Simulation summary

At the SCAN+rVV10 level, a (1 1 0) slab of CsPSSe2 (Immm, No. 71) (22.7 Å thick layer) shows a VBM depth below vacuum of 5.08 eV.
At the r2SCAN meta-GGA level, the (001) surface of Ca4FeO5 (I4/m) (9.4 Å film) (remark: doubtful: the run may have ended in a false, metastable or unconverged electronic or spin state) shows a VBM depth below vacuum of 1.68 eV.
At the WC level, P substituting for Si in a sheet of SiC (6.25% P) shows a VBM depth below vacuum of 3.06 eV.
At the r2SCAN meta-GGA level, a (001) film of NbGaF6 (about 13 Å thick (on the ordered crystal's own axes), with Cl for the outermost F) shows a VBM depth below vacuum of 7.51 eV.
According to HSEsol, a slab cut parallel to the (001) plane of sodium phosphide (NaP) (around 10 angstroms thick, outermost sodium swapped out for cesium) has a VBM depth below vacuum of 1.57 eV.
According to HSE06 hybrid DFT, a slab cut parallel to the (010) plane of strontium iron tantalum oxide (Sr2FeTaO6) (approximately 11 Å thick) (remark: not the ground state) has a VBM depth below vacuum of 6.34 eV.
According to PBEsol+D3, the (010) surface of Hg2ZnSeTe2 (Cm) (4.4 Å film) has a VBM depth below vacuum of 5.30 eV.
According to r2SCAN meta-GGA, a (0 0 1) slab of molybdenum indium oxide (MoInO4) (P21/c, No. 14) (3.6 Å thick layer) has a VBM depth below vacuum of 5.31 eV.
At the DFT (PBEsol) level, the (11-20) surface of RbMgCrF6 (P312) (10.5 Å film) shows a VBM depth below vacuum of 5.67 eV.
At the HSE06 hybrid DFT level, the (010) surface of Si (P21/m) (11.5 Å film, hydrogen-capped) shows a VBM depth below vacuum of 5.19 eV.
According to rev-vdW-DF2, Se substituting for S (next to 1 Mo and 2 W) in a sheet of WMoS2Te2 (1 in 12) (remark: doubtful) has a VBM depth below vacuum of 4.63 eV.
According to HISS+SOC, the (0001) surface of CsMo3S3 (P63/m) (8.8 Å film) has a VBM depth below vacuum of 4.10 eV.
At the HSE12s level, a neutral La vacancy in a sheet of LaH2Cl (72-atom cell) (remark: doubtful: the cell's symmetry or starting geometry may have kept it from a lower structure) shows a VBM depth below vacuum of 5.46 eV.
According to GAM, a (0 1 0) slab of GeSiSn (Imma, No. 74) (8.4 Å thick hydrogen-passivated film) has a VBM depth below vacuum of 3.93 eV.
At the r2SCAN meta-GGA level, a (0 1 0) slab of cesium lithium antimonide (Cs2LiSb) (Cmcm, No. 63) (21.8 Å thick layer) shows a VBM depth below vacuum of 2.45 eV.
According to r2SCAN meta-GGA, a (0 0 1) slab of tin nitride (SnN2) (Pa-3, No. 205) (5.1 Å thick layer) has a VBM depth below vacuum of 4.33 eV.
According to r2SCAN meta-GGA, the (11-20) surface of BeZn3S2Se2 (R3m) (9.5 Å film) has a VBM depth below vacuum of 6.17 eV.
At the r²SCAN+rVV10 level, a (10-11) slab of Mg2O8P2Sr (P-3, No. 147) (3.9 Å thick layer) shows a VBM depth below vacuum of 6.83 eV.
According to HSE06@PBE, a (1 0 0) slab of GeO8Sn2Zn2 (C2/m, No. 12) (5.2 Å thick layer) has a VBM depth below vacuum of 8.43 eV.
At the r2SCAN meta-GGA level, a slab cut parallel to the (11-20) plane of silver indium selenide (AgInSe2) (approximately 9 Å thick, indexed in the ordered unit cell, with S on the outermost Se sites) shows a VBM depth below vacuum of 5.76 eV.
According to DFT-LDA, a (0 1 0) slab of sodium oxide (NaO) (Immm, No. 71) (9.7 Å thick layer) has a VBM depth below vacuum of 3.98 eV.
According to r2SCAN meta-GGA, a (0 1 0) slab of sodium silver chloride (Na2AgCl3) (Immm, No. 71) (11.1 Å thick layer) has a VBM depth below vacuum of 5.83 eV.
According to DFT (PBEsol), a (0 1 0) slab of CCsNSe (Pnma, No. 62) (15.9 Å thick layer) has a VBM depth below vacuum of 5.14 eV.
At the HISS+SOC level, the (100) surface of InGa2P3 (C2) (11.8 Å film) shows a VBM depth below vacuum of 5.92 eV.